DFT results

With r²SCAN, we obtain for Gd2S3-type yttrium sesquioxide [Pnma] a self-trapped hole (STH) binding energy of 0.57 eV and a self-trapped hole level depth of 1.86 eV.

Calculations on YV3O9 [C2/c] with r²SCAN yield a self-trapped hole (STH) binding energy of 0.70 eV and a self-trapped hole level depth of 1.71 eV.

With r²SCAN, we obtain for Al₅Cu₂Li₃S₁₀ [P2₁] a self-trapped hole (STH) binding energy of 0.12 eV and a self-trapped hole level depth of 0.32 eV.

With r²SCAN, we obtain for Ga2Al2O5 [C2/c] a self-trapped hole (STH) binding energy of 0.72 eV and a self-trapped hole level depth of 1.99 eV.

With r²SCAN+rVV10, we obtain for AlCl₆Ga [P3̄1m] a self-trapped hole (STH) binding energy of 0.77 eV, a self-trapped hole level depth of 2.63 eV and an activation energy for hole hopping of 0.19 eV.

Calculations on HfK₂O₃ [P6₃/mcm] with r²SCAN yield a self-trapped hole (STH) binding energy of 0.88 eV, a self-trapped hole level depth of 2.41 eV and a STH level depth on oxygen of 2.41 eV.

Calculations on Dy₁₀O₃₄Si₉Ti [Cm] with r²SCAN yield a self-trapped hole (STH) binding energy of 1.44 eV and a self-trapped hole level depth of 3.23 eV.

With r²SCAN+rVV10, we obtain for silicon(IV) oxide [C2/m] a self-trapped hole (STH) binding energy of 0.44 eV and a self-trapped hole level depth of 1.79 eV.